Computed values

a-MoO$_3$ surface (4.1 OH nm⁻²) representing the native oxide of molybdenum, reaction O-H* + Hf(NMe2)4 → O-Hf(NMe2)3* + HNMe2 (Hf(NMe2)4 = tetrakis(dimethylamido)hafnium) at a full inhibitor layer of butanethiol (bound by BuSH + OH* → C4H9S* + H2O; 4.1 per nm²), less one molecule per cell,, 1.46 nm² supercell, gas pressure 10 Pa by transition-state theory on rev-vdW-DF2//r2SCAN+rVV10 (remark: not checked against measurements; an upper limit; one patch of a glass that a learned potential made; with estimated vibrations) -> log10(r$_{net}$ / s⁻¹) per site at 150 °C, competing reactions neglected 4.1, log10(r$_{net}$ / s⁻¹) per site at 250 °C, competing reactions neglected 4.1, log10(r$_{net}$ / s⁻¹) per site at 350 °C, competing reactions neglected 4.0
organosilicate glass (SiCOH) with two methyl groups to three Si (modelled as Si27C18O45H54), reaction Si-O + CH3OH → Si-OCH3 + H-O of one molecule with one Si-O bond, at the bond with the lowest transition state found by rev-vdW-DF2 on r2SCAN+rVV10 geometries (remark: barely checked against measurements; the glass is a bond-switching model; probably about 0.2 eV too low, to judge by coupled cluster on molecules) -> barrier height from the molecule's lowest-energy configuration adjacent to the bond 1.18 eV